Simulation summary

Within r²SCAN+rVV10, a free-standing wurtzite (P6_3mc) GaN(0001) slab with 7 cation layers (2×2 cell, with 3 × (OH⁻ added on the positive face and H⁺ added on the negative face), doped with 1 Al for Ga per 35 Å² cell, dopants in the outermost cation layer at the polarization's positive face) (remark: not checked against measurements) is found to have an average bond-vector change from doping in cation layer 7, counting from the positively polarized face of 0.00 angstrom.